Computed values

Ti3Mo2 (R-3m); DFT-r2SCAN; atomic volume: 16.2 Å^3/atom
Cd7S4TeSe2 (Cm); PET-MAD-S 1.6 (machine-learned potential); bulk modulus B<sub>0</sub>: 53 GPa
SnTi<sub>2</sub>Ca<sub>2</sub>O<sub>8</sub> (C2/m); evGW0@r²SCAN; computed energy band gap: 5.84 eV
Li2CdGeS2Te2 (Fmm2); DFT-PBEsol (remark: without LO-TO splitting); highest phonon wavenumber at q = 0 (without LO–TO splitting): 414 cm⁻¹
Al<sub>3</sub>CdLa<sub>3</sub>Ge<sub>2</sub> (P-62m); DFT-HSE06; atomic volume: 23.8 Å^3/atom
Cu<sub>2</sub>LaAsP (I4mm); SevenNet-0 (machine-learned potential) (remark: doubtful: it relaxed to a cell whose proportions differ from the given one's by over 8%); G<sub>H</sub>: 19.53 GPa; E<sub>VRH</sub>: 54.58 GPa; C<sub>11</sub>: 130.3 GPa; C<sub>12</sub>: 63.90 GPa; C<sub>13</sub>: 76.75 GPa; C<sub>33</sub>: 104.6 GPa
HgNa<sub>2</sub>Te<sub>2</sub> (I4/mmm); DD-RSH-CAM; computed energy band gap: 2.27 eV
Al6Ge5 (R-3c); evGW0@r²SCAN; computed lowest direct band-gap energy E<sub>dir</sub>: 1.034 eV